First-principles data

Y6SbTe5 in C2/m, 121Sb Mössbauer spectrum | r²SCAN+rVV10 | isomeric shift of Sb referred to InSb 1.82 mm/s | Sb quadrupole interaction eQV_zz -0.24 mm/s | EFG Vzz (Sb) 0.55 ×10²¹ V/m² | η of the EFG at Sb 0.63
AuSn2Sb2 in Pbam, Mössbauer hyperfine parameters of 121Sb | r²SCAN+rVV10 | isomeric shift of Sb referred to InSb -2.24 mm/s | Sb quadrupole interaction eQV_zz 3.08 mm/s | EFG Vzz (Sb) -7.03 ×10²¹ V/m² | η of the EFG at Sb 0.17